DFT results

Compound; Symmetry; Case; Method; Remark; Result
beta-SeO2; -; Sn on the Se site (Sn_Se) (site 1 of 2), 1 in 16; r2SCAN+D3(BJ); -; "mean dopant–neighbour distance over the 3 closest atoms 2.044 angstrom; volumetric strain based on volume per atom 3.891 %"
(100)-oriented ordered AlP0.8Sb0.2 surface; I-4; 8.8 Å film; SCAN+rVV10; -; ionisation energy 4.90 eV
Na2PdH4; I4/mmm; neutral Na vacancy, 28-atom cell, from the pure elements; DFT-r2SCAN; -; defect formation energy 3.98 eV
AlAg; Fmm2; Cu on the Ag site (Cu_Ag) (site 2 of 4), 1 in 12; HISS; -; density of electronic states g(E) within roughly 0.4 eV on either side of the Fermi level 0.296 states/eV per atom
InAlSe2; P-1; -; DFT-PBEsol; -; "a 6.144 angstrom; b 6.294 angstrom; cell parameter along the c axis 6.854 angstrom; ρ 4.811 g/cm^3; mean NN distance 2.564 angstrom; average distance from Al to its 4 nearest neighbors 2.412 angstrom"
(001)-oriented Ag3Au2 surface; C2/m; 13.6 Å film; DFT-HSE06; -; work function Φ 4.12 eV
MoNa4N2O2; P-1; -; DFT-HSE06; -; "a 5.847 angstrom; b 5.880 angstrom; cell parameter along the c axis 8.860 angstrom"
AlRu2Nb; Fm-3m; Ca on the Nb site (Ca_Nb), 1 in 8; AM05; doubtful: it includes the strain energy of another functional's geometry; substitution energy E_sub 3.09 eV
(001)-oriented NiPt2 surface; I4/mmm; 16.5 Å film; DFT-HSE06; doubtful; work function Φ 5.64 eV
(100)-oriented La2OSe2 surface; Cmc21; 8.3 Å film; DFT-r2SCAN; -; γ_surf 0.85 J/m²
ZnTe; P6422; Si substituting for Zn, 16.7% Si; DFT-HSE06; -; "a 4.283 angstrom; cell parameter along the c axis 9.871 angstrom; mean dopant–neighbour distance over the 4 closest atoms 2.848 angstrom; volumetric strain based on volume per atom 0.088 %"
Sc3PdCu2Zn3; P-62m; -; DFT-PBEsol; -; "ρ 6.487 g/cm^3; mean NN distance 2.624 angstrom; average distance from Sc to its 13 nearest neighbors 2.930 angstrom"
Al4NiRu3; Pmmm; Co on the Ni site (Co_Ni), 25% Co; optB88-vdW; -; density of electronic states g(E) within roughly 0.4 eV on either side of the Fermi level 0.625 states/eV per atom
RhIrLaO6; P312; -; DFT-r2SCAN; "not the ground state; doubtful"; average distance from Ir to its 6 nearest neighbors 1.963 angstrom
MgCd2STe2; P3m1; (11-20) surface, 11.0 Å film; r2SCAN+D4; -; calculated lowest direct bandgap 1.971 eV
Zr6Si2O15F; P1; middle pair; optB88-vdW; -; "net spin magnetization integrated over the cell 0.047 μ_B; largest local spin magnetic moment μ_spin 0.554 μ_B"